{"compound": "TaAlCo4", "space_group": "F-43m", "method": "DFT-HSE06", "calculated energy gap [eV]": 0.00}
{"compound": "GaAl4PAs4(100) surface", "space_group": "Imm2", "system": "d_slab = 8.0 Å", "method": "DFT-PBEsol", "calculated energy gap [eV]": 1.14}
{"compound": "WIr(110) surface", "space_group": "P4/mmm", "system": "d_slab = 9.7 Å", "method": "DFT (LDA)", "calculated energy gap [eV]": 0.00}
{"compound": "rutile MoO2(110) surface", "space_group": "P42/mnm", "system": "d_slab = 13.9 Å", "method": "SCAN+rVV10", "calculated energy gap [eV]": 0.00}
{"compound": "BaTa2Se3S3", "space_group": "Cm", "method": "optB88-vdW", "calculated energy gap [eV]": 0.98}
{"compound": "BaLa2Se3", "space_group": "P-3m1", "system": "(10-10) surface, 3.8 Å film", "method": "HSE12", "calculated energy gap [eV]": 0.00}
{"compound": "SbPS", "space_group": "P1", "method": "GW (G₀W₀@r2SCAN)", "calculated energy gap [eV]": 1.82}
{"compound": "Ti7Mn2(110) surface", "space_group": "C2/m", "system": "d_slab = 11.5 Å", "method": "DFT-HSE06", "calculated energy gap [eV]": 0.00}
{"compound": "MgZr3Rh4(11-20) surface", "space_group": "R-3m", "system": "d_slab = 6.8 Å", "method": "DFT-HSE06", "calculated energy gap [eV]": 0.00}
{"compound": "C3N2H4I", "space_group": "C2/m", "system": "nanosheet, 1-layer-thick film", "method": "HSEsol", "calculated energy gap [eV]": 3.71}
{"compound": "CsRb4Br5", "space_group": "I4/mmm", "method": "HISS+SOC", "calculated energy gap [eV]": 5.67}
{"compound": "SrV3O8", "space_group": "C2/m", "method": "DFT-HSE06", "remark": "doubtful", "calculated energy gap [eV]": 1.79}
{"compound": "Ba2Au6ZnGa(10-10) surface", "space_group": "R-3m", "system": "d_slab = 7.9 Å", "method": "DFT-HSE06", "calculated energy gap [eV]": 0.00}
{"compound": "La3Al5SnO14", "space_group": "P321", "method": "GW (G₀W₀@r2SCAN)", "calculated energy gap [eV]": 6.38}
{"compound": "FrKI2", "space_group": "R-3m", "system": "(11-20) surface, 13.0 Å film", "method": "DFT-r2SCAN", "calculated energy gap [eV]": 3.88}
{"compound": "RhPt3(111) surface", "space_group": "Pm-3m", "system": "d_slab = 6.7 Å", "method": "DFT-HSE06", "calculated energy gap [eV]": 0.00}
{"compound": "Co4Ru2NiPdCu6", "space_group": "Amm2", "method": "DFT-PBEsol", "calculated energy gap [eV]": 0.00}
{"compound": "Fr2GeAs2", "space_group": "Ibam", "method": "HISS", "calculated energy gap [eV]": 1.50}
{"compound": "ScV2B6(10-10) surface", "space_group": "P6/mmm", "system": "d_slab = 4.5 Å", "method": "HSEsol", "calculated energy gap [eV]": 0.00}
{"compound": "BeAg2SnS4", "space_group": "I-4", "method": "DFT-HSE06", "calculated energy gap [eV]": 2.19}
{"compound": "Sr2MgSb2(100) surface", "space_group": "Cmc21", "system": "d_slab = 9.5 Å", "method": "DFT-HSE06", "calculated energy gap [eV]": 1.07}
{"compound": "Ta5Mo2", "space_group": "R-3m", "system": "(0001) surface, 13.0 Å film", "method": "DFT-HSE06", "calculated energy gap [eV]": 0.00}
{"compound": "InBi3Te4", "space_group": "I4/mmm", "method": "HSE03", "calculated energy gap [eV]": 0.00}
{"compound": "Ti4InSbN2(11-20) surface", "space_group": "P-6m2", "system": "d_slab = 4.7 Å", "method": "DFT-HSE06", "calculated energy gap [eV]": 0.00}
{"compound": "Fe2Ir5Ni2", "system": "(001) slab, thickness: approx. 11 Å, indexing: ordered cell", "method": "vdW-DF-C09", "remark": "not the ground state", "calculated energy gap [eV]": 0.00}
{"compound": "RhIn2(311) surface", "space_group": "Fm-3m", "system": "d_slab = 11.4 Å", "method": "DFT-HSE06", "calculated energy gap [eV]": 0.00}
{"compound": "Ni4Au3", "space_group": "I4/mmm", "system": "(100) surface, 6.9 Å film", "method": "DFT-HSE06", "calculated energy gap [eV]": 0.00}
{"compound": "MgAsP", "space_group": "Pna21", "method": "DFT-PBEsol", "calculated energy gap [eV]": 1.16}
{"compound": "V4CrMn3", "space_group": "P4/mmm", "method": "DFT-HSE06", "calculated energy gap [eV]": 0.00}
{"compound": "Sc3Pt2Ag3", "space_group": "P-62m", "method": "SG4", "calculated energy gap [eV]": 0.00}
{"compound": "BaMgPF(101) surface", "space_group": "P4/nmm", "system": "d_slab = 7.8 Å", "method": "HISS+SOC", "calculated energy gap [eV]": 2.31}
{"compound": "MnFe2PdNi2", "system": "(110) slab, around 7 Å in thickness, indices relative to the ordered structure's axes, outermost Mn exchanged for Co", "method": "DFT-HSE06", "calculated energy gap [eV]": 0.00}